Simulation summary

Task: estimate the optB86b-vdW on r2SCAN geometries result for dissolved Pd in TiSi2 in Fddd (rich limits set by the pure elements or spontaneous vacancies, ignoring other compounds) (remark: the same calculation in r2SCAN missed its lab check; this route is in doubt).
Answer: equilibrium Ea for Si-vacancy-assisted diffusion from the ground-state site, Ti-rich 2.06 eV and Q (V_Si mechanism, equilibrium, Si-rich, from the most stable site) 4.08 eV